Computed values

HSE06+SOC run on In0.5625Al0.4375As0.9375P0.0625/Zn0.875Mg0.125S0.375Te0.625 heterostructure on InAs0.3125P0.6875(110) (remark: this method failed a lab check: barrier for electrons) finished: electron barrier from the first layer into the second = 0.382 eV
HSE06+SOC run on GaAs/GaAs0.9375P0.0625 heterostructure on GaAs(001) finished: electron barrier from the first layer into the second = 0.0300 eV, hole barrier from the first layer into the second = 0.0201 eV, theoretical first layer's gap = 1.30 eV, theoretical second layer's gap = 1.35 eV